[BEEF-vdW] Pt2Pd2Sn, (100) film, about 9 Å thick ({100} on the underlying tetragonal axes), with Cu for the outermost Pd: E_vac − EF = 4.9 eV
[HSE06] intermetallic Au2GaSn2 (010) surface (Cmc21, no. 36), 19.4 Å film: E_vac − EF = 4.3 eV